Computed values

transition-state theory on RPBE//r2SCAN+rVV10 gives the reaction O-AlCl2* + H → O-AlCl* + HCl (ligand's removal by a hydrogen atom; following O-H* + AlCl3 → O-AlCl2* + HCl; the grafted Al is bonded to one O and one OH of the surface) on α-cristobalite SiO2(101) terminated by 4.9 non-geminal single silanol groups per nm² (slab model with a 1.63 nm² lateral cell) (remark: not checked against measurements) a log10 of the reaction rate per free site in s⁻¹ from the gas at 1 Torr and 100 °C of -6.2, a log10 of the reaction rate per free site in s⁻¹ from the gas at 1 Torr and 200 °C of -3.8, a log10 of the reaction rate per free site in s⁻¹ from the gas at 1 Torr and 300 °C of -2.2 and a log10 of the reaction rate per free site in s⁻¹ from the gas at 1 Torr and 400 °C of -1.1.
transition-state theory on rev-vdW-DF2//r2SCAN+rVV10 gives the etch step (*Si)GeH3 + HCl(g) → *SiH + GeH3Cl(g) (HCl breaking the last Ge-Si back bond) on Si(111) whose top-layer Si atoms each carry one H (periodic surface cell, 1.15 nm² in area) (remark: r2SCAN+rVV10 missed its lab check on barriers) a log10 of the reaction rate per free site (s⁻¹) from the gas at 1 Torr and 25 °C of -21.1, a log10 of the reaction rate per free site (s⁻¹) from the gas at 1 Torr and 250 °C of -11.0, a log10 of the reaction rate per free site (s⁻¹) from the gas at 1 Torr and 600 °C of -5.5 and a log10(k/s⁻¹) from the adsorbed state at 25 °C of -14.1.
transition-state theory on rev-vdW-DF2//r2SCAN+rVV10 predicts that the etch step (*N)SnF3 + H2O(g) → *NH + SnF3(OH)(g) (H2O breaking the last Sn-N back bond; once the site has reacted with 2 HF; Sn in place of the reacting Si atom; the site also has a dative bond to *NH; the site also has a dative bond to *NH2) on β-Si3N4(0001) with 6.0 NH2 and 6.0 NH per nm² (1.50 nm² cell) (remark: r2SCAN+rVV10 missed its lab check on barriers; the products lie above the transition state) has a log10 of the reaction rate per free site in s⁻¹ from the gas phase at 1 Torr and 25 °C of -10.7, a log10 of the reaction rate per free site in s⁻¹ from the gas phase at 1 Torr and 250 °C of -5.3, a log10 of the reaction rate per free site in s⁻¹ from the gas phase at 1 Torr and 600 °C of -2.2, a log10(k/s⁻¹) for barrier crossing from the adsorbed state at 25 °C of -8.1, a log10(k/s⁻¹) for barrier crossing from the adsorbed state at 250 °C of 0.5 and a log10(k/s⁻¹) for barrier crossing from the adsorbed state at 600 °C of 5.2.
transition-state theory on RPBE//r2SCAN+rVV10 predicts that the reaction SiCl2(g) + H* → SiHCl2* (insertion in a surface bond) at a surface Si atom on H-covered Si(001)-2×1, with one C atom just under the site (2.36 nm² cell) (remark: not checked against measurements) has a log10 of the reaction rate per free site in s⁻¹ from the gas at 1 Torr and 400 °C of -5.4, a log10 of the reaction rate per free site in s⁻¹ from the gas at 1 Torr and 600 °C of -3.8, a log10 of the reaction rate per free site in s⁻¹ from the gas at 1 Torr and 800 °C of -2.8 and a log10 of the reaction rate per free site in s⁻¹ from the gas at 1 Torr and 1000 °C of -2.1.
transition-state theory on HSE06-D3(BJ)//r2SCAN+rVV10 gives the reaction Si2H6(g) → SiH3* + SiH3* (dissociative adsorption; the two halves go to the two atoms of one dimer) at whichever two nearby dimer atoms give the lowest path (bare Ge and bare Ge) on clean Ge/Si(001)-(2×1) surface with three Ge layers on top (slab model with a 2.36 nm² lateral cell) (remark: r2SCAN+rVV10 missed its lab check on barriers) a log10 of the reaction rate per free site in s⁻¹ from the gas at 1 Torr and 400 °C of -0.8, a log10 of the reaction rate per free site in s⁻¹ from the gas at 1 Torr and 600 °C of -0.2, a log10 of the reaction rate per free site in s⁻¹ from the gas at 1 Torr and 800 °C of 0.3, a log10 of the reaction rate per free site in s⁻¹ from the gas at 1 Torr and 1000 °C of 0.7, a log10(k/s⁻¹) from the adsorbed state at 400 °C of 4.5 and a log10(k/s⁻¹) from the adsorbed state at 600 °C of 6.2.
transition-state theory on HSE06-D3(BJ)//r2SCAN+rVV10 with a ωB97M-V cluster correction predicts that the reaction PH3(g) → PH2* + H* (dissociative adsorption) at two bonded surface atoms (bare Ge and bare Ge) on otherwise H-covered Ge(110) (1.36 nm² cell) (remark: r2SCAN+rVV10 missed its lab check on barriers) has a log10 of the reaction rate per free site in s⁻¹ from the gas at 1 Torr and 300 °C of -0.5, a log10 of the reaction rate per free site in s⁻¹ from the gas at 1 Torr and 400 °C of -0.1, a log10 of the reaction rate per free site in s⁻¹ from the gas at 1 Torr and 500 °C of 0.2, a log10(k/s⁻¹) from the adsorbed state at 300 °C of 2.6, a log10(k/s⁻¹) from the adsorbed state at 400 °C of 4.1 and a log10(k/s⁻¹) from the adsorbed state at 500 °C of 5.1.